DFT results

1. Gd$_{2}$Si$_{2}$O$_{7}$ (space group C2/m): DFT-r2SCAN largest site-resolved magnetic moment 6.86 μ_B, magnetization 0.00 T, FM stabilisation energy against the most favourable competing order -3 meV per magnetic atom
2. Zr$_{2}$N$_{2}$Te (space group P4$_{2}$/nmc): DFT-r2SCAN shear modulus G 41 GPa, tensile modulus 111 GPa
3. LiAlO$_{2}$ (space group I$\bar{4}$2d): GW (G0W0 from r²SCAN) calculated VBM–CBM gap 8.59 eV
4. delafossite CuFeO$_{2}$ (space group R$\bar{3}$m), (01$\bar{1}$2) facet: the study of adsorption in HSE06+D4 (starting from r²SCAN's structures) HSE06-D4 adsorption energy of OH 1.01 eV
5. LaCoGe$_{3}$ (space group I4mm), (1 0 0) facet, no spin: DFT-r2SCAN electron work function 3.96 eV
6. hexagonal YInO$_{3}$ (space group P6$_{3}$cm), (11$\bar{2}$0) facet, slab: large: the study of adsorption in HSE06+D4 (starting from r²SCAN's structures) HSE06-D4 adsorption energy of OH 1.38 eV
7. Rh$_{7}$AsP$_{3}$ (space group P4/nmm): DFT-r2SCAN enthalpy of formation -0.74 eV atom⁻¹
8. Ta$_{2}$NbW$_{5}$Os (space group C2/m), (1 1 $\bar{2}$) facet: DFT-r2SCAN surface energy per unit area 3.15 J/m2